Calculated properties

Cu₂Al₂SO₃ (Pm, #6); DFT-PBEsol (remark: doubtful: the cell and its end members may not have kept one structure); enthalpy of mixing ΔH_mix from the R3̄m end members CuAlO₂ and CuAlS₂ 165.6 meV per atom